First-principles data

crystal  symmetry  case  theory  remark  result
wurtzite AlN with In on 25% of the cation sites, with the dopants confined to every second basal plane  -  stress-free, Al36In12N48 cell  hybrid DFT (HSE06)  not checked against measurements  lattice constant a 3.206 angstrom; cell length c 5.185 angstrom
Cu2O(100) with 5.6 bridging OH/nm² (model of native copper oxide)  -  reaction O-H* + Ru(acac)2(CO)2 → O-Ru(acac)(CO)2* + Hacac (Ru(acac)2(CO)2 = bis(acetylacetonato)dicarbonylruthenium), supercell area of 1.43 nm²  HSE06-D3(BJ)//r2SCAN+rVV10  not checked against measurements  reaction energy from the separated reactants to the adsorbed products -0.81 eV; energy of the separated products relative to the separated reactants 0.57 eV; energy required to desorb the gaseous product 1.37 eV
amorphous In-Zn oxide (In:Zn = 2:1)  -  O atom (bonded to 2 In and 2 Zn at 1.93 to 2.39 Å), defect-free, quenched sample 1  r2SCAN with semicore states  such values missed their lab check; a learned potential made the glass  nuclear quadrupole coupling constant C_Q of ¹⁷O 1.17 MHz
monoclinic MoO2  P21/c  -  rev-vdW-DF2  not checked against measurements  Δ_fH at T = 298 K, harmonic, referenced to Mo(s) + O2(g) at p(O2) = 1 bar -2.079 eV atom⁻¹